First-principles data

non-crystalline In–Ga–Zn oxide with [In]:[Ga]:[Zn] = 2:3:1, O atom (bonded to 2 In, 1 Ga and 1 Zn; to 1 In, 1 Ga and 1 Zn without the defect; 3.01 Å from the defect) at an O vacancy holding one H (charge -1; as H on metal; the missing O was bonded to 1 In, 1 Ga and 2 Zn; nearest metals Zn at 1.8 Å, Zn at 1.9 Å, Ga at 2.1 Å, In at 2.4 Å and In at 3.4 Å)
functional: LAK on r2SCAN geometries
remark: such values missed their lab check; a learned potential made the glass; metals trap two of the electrons, and in HSE06 such forms are almost never as stable as charge +1; the sign means little, as η is near 1
¹⁷O C_Q: 3.32 MHz

In-Zn-O in the amorphous phase (In:Zn at. ratio 1:2), O atom (bonded to 4 Zn; 3.82 Å from the defect) at an O vacancy with one H 2.5 Å away (charge -1; as H on metal; the missing O was bonded to 1 In and 3 Zn; the metals nearest to the vacant site are In at 1.6 Å, Zn at 1.8 Å, Zn at 1.8 Å, Zn at 2.1 Å and In at 3.4 Å)
functional: LAK on r2SCAN geometries
remark: such values missed their lab check; a learned potential made the glass; it may ionize in a larger cell; metals trap two of the electrons, and in HSE06 such forms are almost never as stable as charge +1
¹⁷O C_Q: 2.60 MHz

wurtzite gallium nitride, (Ca_Ga + Si_Ga) complex, global-minimum configuration found for each charge state
functional: HSE
remark: not checked against measurements
relaxation volume for q = +1, E_F at the VBM: 5.8 Å3
relaxation volume ΔV_rel of the +1 charge state, Fermi energy at the conduction band edge: 11.9 Å3
slope of defect formation energy vs. (001) biaxial tensile strain, charge state +1, Fermi level at VBM: -180 meV/%
strain derivative of the defect formation energy for uniaxial stress along [100] (tensile strain positive), charge state +1, E_F at the VBM, minimum over defect orientations: -89 meV/%
max ∂E_form/∂ε for [100] uniaxial stress, tension positive, maximum taken over orientations, charge state q = +1, ε_F = VBM: -44 meV/%

perovskite SrZrO3 with 1 Y for Zr and 1 F for O in 8 formula units, lowest arrangement found, stress-free, space group P1, pseudocubic axes a ≤ b ≤ c
functional: r2SCAN+rVV10
remark: not checked against measurements
lattice constant a: 4.119 angstrom
cell length b: 4.120 angstrom
unit cell parameter c: 4.122 angstrom
formula unit volume V_fu: 69.95 Å3
mean angle subtended at a shared anion by adjacent octahedral cations: 154.1 deg
maximum deviation of the cell angles from 90°: 0.6 deg

the intermediate in the aqueous cleavage of the Si-N bond of Si(OH)3-N(CH3)SiH3 (a cluster model of SiCN) by acid hydrolysis with H3O⁺, 3 further explicit waters, etchant at 1 mol/L, associative path; at this point: adduct
functional: ωB97M-V/SMD//B3LYP-D4
Wiberg bond order between the central Si and the leaving N: 0.44
intrinsic atomic orbital partial charge on the central silicon atom: 1.85 e
IAO atomic charge on the departing N atom: -0.78 e

surface reaction MoN(PF3)2(ads) → MoN(PF3)(ads) + PF3(ads) on Mo/N-terminated β-Mo2N(001)
functional: harmonic transition-state theory on optB88-vdW//rev-vdW-DF2
remark: the same calculation in rev-vdW-DF2 missed its lab check on barriers; a ligand is bound by another atom than usual; the barrier may be too low, as DFT didn't follow the whole path; an earlier saddle may be higher
common logarithm of the rate constant of the back reaction in s⁻¹ per site, at 300 °C and unit coverages: 5.4

reaction Ir(MeCp)(cod)* → Ir(MeCp)* + cod* on Ir(111) precovered with 7.4 O per nm², 1.61 nm² cell, cod: 1,5-cyclooctadiene
functional: harmonic transition-state theory on optB88-vdW//rev-vdW-DF2
remark: the same calculation in rev-vdW-DF2 missed its lab check on clean surfaces' barriers; DFT didn't follow the whole path; may be too fast, as any rise to the separated fragments isn't counted
common logarithm of the reaction probability per surface collision from the gas phase at 300 °C, layer blocking not included: -6.0

reaction Mo(N(CH3)2)4* + H* → Mo(N(CH3)2)3* + HN(CH3)2* on Si-terminated tetragonal MoSi2(112)
functional: optB88-vdW//rev-vdW-DF2
remark: the same calculation in rev-vdW-DF2 missed its lab check; the surface itself rearranges; the barrier may be far too high, as the path may not begin at the reactant's lowest pose; only an estimate, as no saddle converged; further bonds break past the saddle
E_act vs. separately adsorbed reactants: 1.65 eV